DFT results

Fe$_{9}$Ir$_{7}$ (Pm$\bar{3}$m, no. 221) by GGA-PBE -> volume 13.2 Å³ per atom
magnesium silicon nitride (Pmc2$_{1}$, no. 26) by r²SCANh -> calculated band gap 4.71 eV [measured: MgSiN2 (Pna21): band gap 5.6 eV (X-ray emission and absorption)]